IrF6* → IrF5* + F* step on the Si-terminated IrSi(011) slab (axes b < a < c) by optB88-vdW//rev-vdW-DF2 (remark: this method puts whole depositions too far uphill) → reaction energy (each species adsorbed separately) -2.60 eV
dissociation of adsorbed CH3NCCH into adsorbed CH2NCCH and H on the Al/Co-terminated CoAl(110) surface by r2SCAN+rVV10//rev-vdW-DF2 (remark: not checked against measurements; the slab's lower magnetic state isn't used) → reaction energy (each species adsorbed separately) -0.31 eV
RuF4* dissociation into RuF3* and F* on Al-terminated RuAl(100) with 4.7 preadsorbed I atoms per nm², cell cross-section 1.07 nm^2 by r2SCAN+rVV10//rev-vdW-DF2 (remark: this method puts whole depositions too far uphill) → reaction energy (each species adsorbed separately) -0.78 eV
protonation of adsorbed acac by HCOOH* to form Hacac* and HCOO* on Ni(111), Hacac: acetylacetone (enol), acac: acetylacetonate by r2SCAN+rVV10//rev-vdW-DF2 (remark: not checked against measurements) → reaction energy (each species adsorbed separately) -0.29 eV
otherwise H-passivated Si(001)-2×1 surface, reaction BH2* + H* → BH* + H2(g) (elimination from an adsorbed fragment; the group's H leaves with the other site's H) at the two atoms of one dimer (Si-BH2 and Si-H), periodic surface cell, 2.36 nm² by HSE06-D3(BJ)//r2SCAN+rVV10 (remark: not checked against measurements; the path's product lies well above the lowest) → reaction energy (to the separated products) 2.28 eV, reaction energy (to the adsorbed products, before desorption) 2.22 eV, desorption energy of the gaseous product 0.06 eV
H-precovered 4H-SiC(000-1) surface with bilayer steps, bare only where the reaction needs open sites, reaction H(g) + SiH3* → SiH2* + H2(g) (abstraction by a radical) at a surface Si atom at a step's edge, next to an H-covered Si atom, in-plane cell area 2.62 nm² by r2SCAN+rVV10 (remark: not checked against measurements) → reaction energy (from the separated reactants to the separated products) -0.87 eV, reaction energy (from the separated reactants to the adsorbed products, before desorption) -0.91 eV, desorption energy of the gaseous product 0.04 eV
Mo(NH)F2* → MoNF2* + H* on the Mo/N-terminated β-Mo2N(001) surface by RPBE//rev-vdW-DF2 (remark: this method puts whole depositions too far uphill) → reaction energy (each species adsorbed separately) 0.23 eV
*CH2NH2 → *CHNH2 + *H on Al3Ta(110) (Al-terminated) by RPBE//rev-vdW-DF2 (remark: not checked against measurements) → reaction energy (each species adsorbed separately) 1.28 eV
amorphous Si28B24N54C8H10 cell representing SiBCN with 8 at.% H, reaction B-N + HF → B-F + H-N of one molecule with one B-N bond, at one 1.44 Å bond picked for a low transition state, with the attacked B bonded to 3 N, and the leaving N to 1 H, 1 B and 1 Si at angles of 116° and 118° to the bond by r2SCAN on r2SCAN+rVV10 geometries (remark: the same calculation in r2SCAN+rVV10 missed its lab check on reaction energies; the glass is a bond-switching model; this glass's gap and easiest reactions may be those of defects; the attacked bond doesn't fully break) → reaction energy (from the free gas and the empty glass, negative if favourable) -0.90 eV
SiCl2SiCl3* dissociation into SiCl3* and SiCl2* on the Co/Si-terminated CoSi2(110) surface by optB88-vdW//rev-vdW-DF2 (remark: not checked against measurements) → reaction energy (each species adsorbed separately) -0.30 eV
the reaction AlH2(Me-amd)* → AlH2* + Me-amd* on Al-terminated θ-CuAl2(001), Me-amd: N,N'-dimethylacetamidinate by r2SCAN+rVV10//rev-vdW-DF2 (remark: this method puts whole depositions too far uphill) → reaction energy (each species adsorbed separately) 0.37 eV
a-In2O3, reaction In-O + H2O → In-OH + H-O of one molecule with one In-O bond, one typical site with d(In–O) = 2.15 Å, CN(attacked In) = 5 O, CN(leaving O) = 4 In, ∠In–O–In = 96°, 102° and 110° to this bond by PBE0-D3(BJ) on r2SCAN+rVV10 geometries (remark: the same calculation in r2SCAN+rVV10 missed its lab check on reaction energies; a learned potential made the glass; other bonds change too; the search is unsure in glasses with a metal; the molecule falls apart with no barrier; the attacked bond doesn't fully break; counted from a lower form of the glass) → reaction energy (from the free gas and the empty glass, negative if favourable) 0.38 eV
elementary step SiC* -> C* + Si* on the Ir(211) surface by r2SCAN+rVV10//rev-vdW-DF2 (remark: not checked against measurements) → reaction energy (each species adsorbed separately) -0.96 eV
c-C5H5(a) + O(a) → c-[CCHCHCHCH](a) + OH(a) on Mo(111) by rev-vdW-DF2 (remark: not checked against measurements) → reaction energy (each species adsorbed separately) 0.58 eV
the reaction RuO(CH2CHCHCH2)* → Ru(CH2CHCHCH2)* + O* on Ru(0001) by optB88-vdW//rev-vdW-DF2 (remark: this method puts whole depositions too far uphill) → reaction energy (each species adsorbed separately) -0.19 eV
a-HfO2 slab with 6.7 surface OH per nm², reaction SiMe3(OMe) → SiMe3* + OMe* (with further changes of bonds; SiMe3(OMe) = methoxytrimethylsilane), simulation cell cross-section 1.19 nm² by optB88-vdW//r2SCAN+rVV10 (remark: not checked against measurements; one patch of a glass that a learned potential made; other bonds change too) → reaction energy (from the separated reactants to the adsorbed products) -1.50 eV
reaction Ti(N(CH3)2)(Cp)* → Ti(Cp)* + N(CH3)2* on Si/Ti-terminated C54-TiSi2(131) (axes a < b < c) by r2SCAN+rVV10//rev-vdW-DF2 (remark: this method puts whole depositions too far uphill) → reaction energy (each species adsorbed separately) 0.88 eV
*SiH2I2 → *SiHI2 + *H on TaSi2(10-12) (Si-terminated) by r2SCAN+rVV10//rev-vdW-DF2 (remark: not checked against measurements) → reaction energy (each species adsorbed separately) -0.51 eV
SiH(CH3)2* → Si(CH3)2* + H* on W(110) by optB88-vdW//rev-vdW-DF2 (remark: not checked against measurements) → reaction energy (each species adsorbed separately) -0.12 eV
OH- and NH-terminated β-Si3N4(0001) (6.0 OH/nm², 6.0 NH/nm²), reaction N-H* + Hf(OtBu)4 → N-Hf(OtBu)3* + tBuOH (Hf(OtBu)4 = tetrakis(tert-butoxo)hafnium), simulation cell cross-section 1.50 nm² by ωB97M-V//r2SCAN+rVV10 (remark: not checked against measurements; the slab has a lower form) → reaction energy (from the separated reactants to the separated products) -0.47 eV
reaction of adsorbed cyclo[CCH(O)CHCHCHCH] with adsorbed O to adsorbed cyclo[CCCH(O)CHCHCH] and OH on Rh(211) by rev-vdW-DF2 (remark: not checked against measurements) → reaction energy (each species adsorbed separately) -0.22 eV
clean Al(111), reaction MoCl4* → MoCl3* + Cl* (further dissociation; following MoCl5 → MoCl4* + Cl*; the grafted Mo is bonded to four Al of the surface), periodic surface cell, 1.10 nm² by rev-vdW-DF2//r2SCAN+rVV10 (remark: not checked against measurements; other bonds change too) → reaction energy 0.19 eV
the reaction SiCH3* → CH3* + Si* on Si-terminated NiSi2(111) by RPBE//rev-vdW-DF2 (remark: not checked against measurements) → reaction energy (each species adsorbed separately) -0.39 eV
CH3C(CH)NC(CH3)(O)NC(CH2)CH2* → CH3C(CH)NC(CH3)NC(CH2)CH2* + O* on Cu(111) by r2SCAN+rVV10//rev-vdW-DF2 (remark: not checked against measurements) → reaction energy (each species adsorbed separately) -0.64 eV
methylated amorphous SiO2 with 2.8 Si-CH3/nm² and 1.4 OH/nm² (model of SiOCH), reaction phenol → OPh* + H* (by O-H scission, opening one of the surface's Si-O bonds), simulation cell cross-section 1.45 nm² by optB88-vdW//r2SCAN+rVV10 (remark: not checked against measurements; one patch of a glass that a learned potential made; the slab may have a lower form) → reaction energy (from the separated reactants to the adsorbed products) -0.84 eV
a-Ta2O5 slab with 4.7 surface OH per nm², reaction O-H* + MoO2(acac)2 → O-MoO(OH)(acac)2* (MoO2(acac)2 = bis(acetylacetonato)dioxomolybdenum), simulation cell cross-section 1.27 nm² by rev-vdW-DF2//r2SCAN+rVV10 (remark: not checked against measurements; one patch of a glass that a learned potential made; the slab has a lower form) → reaction energy (from the separated reactants to the adsorbed products) -0.73 eV
SiCl3OH(ads) → SiCl3(ads) + OH(ads) on hexagonal MoSi2(10-11) (Si termination) by r2SCAN+rVV10//rev-vdW-DF2 (remark: not checked against measurements) → reaction energy (each species adsorbed separately) -0.43 eV
dissociation of adsorbed CH3C(O)CHCCH into adsorbed CH2C(O)CHCCH and H on the Al/Ir-terminated IrAl(110) surface by RPBE//rev-vdW-DF2 (remark: not checked against measurements) → reaction energy (each species adsorbed separately) 0.09 eV
SiF2I2_ad → SiF2I_ad + I_ad on δ-Ni2Si (100) (Ni-terminated, axes b < a < c) by RPBE//rev-vdW-DF2 (remark: not checked against measurements; a bond is so stretched that an adsorbate may be little more than its pieces) → reaction energy (each species adsorbed separately) -1.69 eV
elementary step c-(CCCH2CCHCHCHCH)* → CH2CCHCHCHCHCC* on the silicon-terminated PtSi(011) surface (cell with b < a < c) by RPBE//rev-vdW-DF2 (remark: not checked against measurements) → reaction energy (each species adsorbed separately) -0.84 eV
Si0.5Ge0.5(100)-(2×1) surface, each dimer atom capped by one F, etch step (*Si)SiF3 + F(g) → *Si• + SiF4(g) (F• breaking the last Si-Si back bond; once the site has reacted with 2 F2), starting bonds around one Si of the site, in Å: r(Si–F) = 1.56, 1.59 and 1.60, r(Si–Si) = 2.34, lateral cell area 1.22 nm² by r2SCAN+rVV10 (remark: not checked against measurements; one random arrangement of the alloy) → reaction energy (from the separated reactants to the separated products) -4.12 eV
the reaction N2* → 2 N* on Co/Si-terminated CoSi(100) precovered with 9.4 SiCl per nm², 1.17 nm² cell by RPBE//rev-vdW-DF2 (remark: not checked against measurements) → reaction energy (each species adsorbed separately) 2.69 eV